hexagonal CuSrSb in No. 194, (11-20) face, 8.9 Å film by GGA-PBEsol → electron affinity (EA) 2.9 eV